Calculated properties

At the SCAN level, B2 MnPd (Pm-3m) (remark: doubtful: the cells may differ in a second way, such as a distortion that only some of them made, so their differences needn't come from the stated change) shows a largest spin moment on one atom of 4.119 μB. Experimentally, MnPd (P4/mmm) has an ordered moment of 4.4 μB (for Mn, neutron diffraction).

According to TASK, MnNiZn₂Te₄ (#25) (ε_biax = +2% in the (001) plane) has a largest spin moment on one atom of 4.454 μB.

According to r2SCAN, NaFeTi₂O₆ (#99) has a largest spin moment on one atom of 4.010 μB.

At the PBE+U level, Mn3Cu2TeO8 (R-3m) shows a largest spin moment on one atom of 4.370 μB.

At the PBE+U level, Cs₂Mn₃SnF₁₂ (#166) shows a largest spin moment on one atom of 4.670 μB.

At the PBE level, Ba₇Co₄Ge₉ (#42) shows a largest spin moment on one atom of 0.990 μB.

At the PBE level, Ca3Ni2Al7 (R-3m) shows a largest spin moment on one atom of 0.000 μB.

According to r2SCAN, InBiCr2O6 (R3) has a largest spin moment on one atom of 2.909 μB.

According to HSE06, HfVO₄ (#115) has a largest spin moment on one atom of 1.037 μB.

At the r2SCAN level, RbFeVF₆ (#74) shows a largest spin moment on one atom of 3.760 μB.

At the LDA+U level, zinc chromite (ZnCr₂O₄) (#227) (+2.4% (001) biaxial strain, out-of-plane dimension fixed) (remark: not the ground state) shows a largest spin moment on one atom of 2.960 μB.

At the PBEsol level, Ti₃TaCo₈ (#160) (remark: doubtful) shows a largest spin moment on one atom of 0.153 μB.

At the TPSS level, Tm4CdHgS8 (F-43m) shows a largest spin moment on one atom of 1.690 μB.

At the HSE06 level, Sr₂GaMnO₅F (#47) (applied [100]–[001] shear of +1.5%) (remark: not the ground state) shows a largest spin moment on one atom of 2.529 μB.

At the PBE level, Ni₆MnO₈ (#166) (ε_biax = +0.5% in the (0001) plane) shows a largest spin moment on one atom of 2.760 μB and a mean in-plane stress, positive in tension of 1.245 GPa.

According to r2SCAN, Ni₃Fe₂GeO₈ (#186) has a largest spin moment on one atom of 3.950 μB.